Computed values

## HfZrO4 (space group R-3m)
DFT-PBEsol results
ΔE relative to I41/a: 21.45 meV/atom